We ran transition-state theory on ωB97M-V//r2SCAN+rVV10 on the reaction O-H* + Hf(NMe2)4 → O-Hf(NMe2)3* + HNMe2 (Hf(NMe2)4 = tetrakis(dimethylamido)hafnium) at a full inhibitor layer of acetic acid (bound by AcOH + OH* → C2H3O2* + H2O; 0.7 per nm²) on SiOCH, modeled as methylated amorphous SiO2 with 2.8 Si-CH3 and 1.4 OH per nm² (cell footprint 1.45 nm², gas pressure set to 10 Pa) (remark: not checked against measurements; from a constrained structure, not a true saddle; one patch of a glass that a learned potential made; the slab may have a lower form; the top may be a constrained point on the way into the layer; with estimated vibrations) and found that its activation energy of the reaction from the adsorbed state, from the local Arrhenius slope at 250 °C is 0.62 eV, its decadic logarithm of the rate coefficient in s⁻¹ for reaction out of the adsorbed state at 250 °C is 3.9, its log kb (base 10, backward reaction, s⁻¹) at 250 °C is -2.1 and its log10 of the probability of reaction per gas-surface collision at 250 °C is -7.7. When the reaction Hf(OiPr)4 → Hf(OiPr)3* + OiPr* (Hf(OiPr)4 = tetraisopropoxohafnium) at a full inhibitor layer of bis(dimethylamino)dimethylsilane (bound by SiMe2(NMe2)2 → SiC4H12N* + C2H6N*; 1.3 per nm²), less one molecule per cell, on clean W(110) (cell footprint 1.48 nm², gas pressure set to 10 Pa) is calculated with transition-state theory on optB88-vdW//r2SCAN+rVV10 (remark: not checked against measurements; with estimated vibrations), the activation energy of the reaction from the adsorbed state, from the local Arrhenius slope at 250 °C is 0.44 eV, the decadic logarithm of the rate coefficient in s⁻¹ for reaction out of the adsorbed state at 250 °C is 8.9, the log kb (base 10, backward reaction, s⁻¹) at 250 °C is 12.0 and the lg(rf / s⁻¹) per site, reverse reaction excluded, T = 250 °C is 4.1. We ran transition-state theory on HSE06-D3(BJ)//r2SCAN+rVV10 on the reaction N-H* + HfI4 → N-HfI3* + HI at a full inhibitor layer of acetic acid (bound by AcOH + NH2* → C2H3O2* + NH3; 4.3 per nm²), less one molecule per cell, on NH2/NH-terminated amorphous Si3N4 (4.3 NH2/nm², 4.3 NH/nm²) (cell footprint 1.16 nm², gas pressure set to 10 Pa) (remark: not checked against measurements; its edge-sharing tetrahedra may be unusually reactive; one patch of a glass that a learned potential made; the slab has a lower form; with estimated vibrations) and found that its activation energy of the reaction from the adsorbed state, from the local Arrhenius slope at 250 °C is 1.74 eV, its decadic logarithm of the rate coefficient in s⁻¹ for reaction out of the adsorbed state at 250 °C is -3.7 and its log10 of the probability of reaction per gas-surface collision at 250 °C is -0.6. When the reaction O-H* + HfCl4 → O-HfCl3* + HCl at a full inhibitor layer of 2,2,6,6-tetramethyl-3,5-heptanedione (enol) (bound by Hthd + OH* → C11H19O2* + H2O; 1.7 per nm²), less one molecule per cell, on a-HfO2 (6.7 OH/nm²) (cell footprint 1.19 nm², gas pressure set to 10 Pa) is calculated with transition-state theory on r2SCAN+rVV10 (remark: not checked against measurements; an unconfirmed saddle; one patch of a glass that a learned potential made; with estimated vibrations), the activation energy of the reaction from the adsorbed state, from the local Arrhenius slope at 250 °C is 0.77 eV, the log10(ν / s⁻¹) of the reaction out of the adsorbed state at 250 °C is 13.1, the decadic logarithm of the rate coefficient in s⁻¹ for reaction out of the adsorbed state at 250 °C is 5.7 and the log10 of the probability of reaction per gas-surface collision at 250 °C is 0.0. When the reaction Hf(NMe2)4 → C8H23HfN4* + H* (by C-H scission; Hf(NMe2)4 = tetrakis(dimethylamido)hafnium) at a full inhibitor layer of thiophene (bound by thiophene → C4H4S*; 2.5 per nm²), less one molecule per cell, on clean Ru(0001) (cell footprint 1.57 nm², gas pressure set to 10 Pa) is calculated with transition-state theory on r2SCAN+rVV10 (remark: not checked against measurements; with estimated vibrations), the activation energy of the reaction from the adsorbed state, from the local Arrhenius slope at 250 °C is 0.42 eV, the log10(ν / s⁻¹) of the reaction out of the adsorbed state at 250 °C is 13.1, the decadic logarithm of the rate coefficient in s⁻¹ for reaction out of the adsorbed state at 250 °C is 9.0, the log kb (base 10, backward reaction, s⁻¹) at 250 °C is 4.8 and the log10 of the probability of reaction per gas-surface collision at 250 °C is 0.0. We ran transition-state theory on rev-vdW-DF2//r2SCAN+rVV10 on the reaction Ru(dmbd)(CO)3 → Ru(dmbd)(CO)2* + CO (Ru(dmbd)(CO)3 = tricarbonyl(2,3-dimethylbutadiene)ruthenium) on a-Al2O3 (7.2 OH/nm²) (cell footprint 1.11 nm², gas pressure set to 10 Pa) (remark: this method missed its lab check on sticking probabilities; one patch of a glass that a learned potential made; the slab has a lower form) and found that its activation energy of the reaction from the adsorbed state, from the local Arrhenius slope at 250 °C is 1.61 eV, its decadic logarithm of the rate coefficient in s⁻¹ for reaction out of the adsorbed state at 250 °C is -2.8, its log kb (base 10, backward reaction, s⁻¹) at 250 °C is 7.6 and its log10 of the probability of reaction per gas-surface collision at 250 °C is -13.8.